Computed values

Formula  Symmetry  Functional  Result  experiment
TlBi  No. 51  r2SCAN+rVV10  density 10.85 g/cm3; energy relative to competing phases 25 meV per atom; crystal binding energy relative to isolated atoms 2.43 eV atom⁻¹; total density of states (TDOS) at E$_{F}$ 0.36 per eV per atom  -
β-InCl  Cmcm  r2SCAN+rVV10  density 3.92 g/cm3; energy relative to competing phases 69 meV per atom; crystal binding energy relative to isolated atoms 2.92 eV atom⁻¹  density 4.18 g/cm³ (red, 298 K); InCl (P213): cohesive energy 2.95 eV per atom